{"compound": "2H-aluminum nitride", "system": "B–vacancy defect pair (BAl–VAl), charge -1, spin 1, about C1 symmetry, nucleus: Al with 4 N at 1.88 to 1.94 Å, 1.94 Å from the atom with the most spin", "method": "PBEsol on HSE06 geometries", "e²qQ/h of ²⁷Al [MHz]": 4.65, "net unpaired spin inside the atomic Voronoi polyhedron [electrons]": 0.001}